Calculated properties

trigonal C2HfNTi2 (P3m1, trigonal), (11-20) slab, 9.3 Å thick film by HSE03+SOC => calculated VBM–CBM gap 0.00 eV
tetragonal Ga2HfTi2 (P4/mbm, tetragonal), (100) slab, 14.4 Å thick film by HISS => calculated VBM–CBM gap 0.00 eV
orthorhombic Cl2Li5PS4 (Amm2, orthorhombic), Bi_S center (4-fold site), 6.25% Bi-doped by r2SCAN => largest atomic spin magnetic moment 0.533 μ_B
B2 ruthenium aluminide (Pm-3m, cubic), Mo_Ru center, on 1 of 16 sublattice sites by PBEsol => substitution energy 1.14 eV